| Compound | System | Theory | Remark | C-Zn separation at the saddle point (bond formed in the reaction) [Å] | Sn-F separation at the saddle point (bond formed in the reaction) [Å] | Interatomic Sn-C distance in the activated complex (bond cleaved by the reaction) [Å] | Interatomic F-Zn distance in the activated complex (bond cleaved by the reaction) [Å] | ν_imag of the transition state (lower bound) [cm⁻¹] |
|---|---|---|---|---|---|---|---|---|
| fluorinated wurtzite ZnO(10-10), with 11.9 F per nm² | ligand transfer F* + Sn(CH3)4 → CH3* + SnF(CH3)3, which hands CH3 to a top Zn atom (originally bonded to 4 F and 1 O), 1.34 nm² cell | r2SCAN+rVV10 | the surface is metastable, as it has a lower form | 2.04 | 2.36 | 2.77 | 2.23 | 80 |